Bi1 K1 O2 in #166 was studied in MACE-MPA-0 (machine-learned potential), where its enthalpy of formation equals -1.5 eV/atom.

Bi2 O3 in #117 was studied in PBEsol, where its enthalpy of formation equals -1.0 eV/atom. When Bi2 O3 (monoclinic, P21/c) is measured, the formation enthalpy is -574 kJ/mol (298 K).

F6 K2 Sn1 in #164 was studied in LDA (remark: doubtful: it includes the strain energy of another functional's geometry), where its enthalpy of formation equals -2.9 eV/atom.

Hf1 N2 Ta1 in #129 was studied in PBE, where its enthalpy of formation equals -1.2 eV/atom.